DFT results

tetragonal Hf3SiO8(103) surface (space group #121)
functional: r2SCAN meta-GGA
γ_surf: 1.6 J/m²

RaSrNBr (space group R-3m), (01-15) surface
functional: r²SCAN+rVV10
γ_surf: 0.5 J/m²

orthorhombic Pt3Ta(011) surface (space group #59)
functional: r2SCAN meta-GGA
γ_surf: 2.4 J/m²

orthorhombic SiSe2(110) surface (space group #72)
functional: r²SCAN+rVV10
γ_surf: 0.1 J/m²

tetragonal NiK2H5(100) surface (space group #123), spin polarization neglected
functional: r2SCAN meta-GGA
γ_surf: 0.3 J/m²

trigonal Sn2CuCoZr2(01-13) surface (space group #156)
functional: r2SCAN meta-GGA
γ_surf: 1.7 J/m²

monoclinic TaTi5C6(10-1) surface (space group #12)
functional: r2SCAN meta-GGA
γ_surf: 1.7 J/m²

Ta3Nb2B6 (space group Cmmm), (061) surface
functional: r2SCAN meta-GGA
γ_surf: 3.4 J/m²

cubic ZnHf(221) surface (space group #221)
functional: r2SCAN meta-GGA
γ_surf: 2.1 J/m²

Fe2W Laves phase(11-22) surface
functional: r2SCAN meta-GGA
γ_surf: 2.9 J/m²

CaBe2Ge2-type Pd2SrSb2(100) surface
functional: r2SCAN meta-GGA
γ_surf: 0.7 J/m²

Zr3TaSi2 (space group Fmm2), (113) surface
functional: r2SCAN meta-GGA
γ_surf: 2.2 J/m²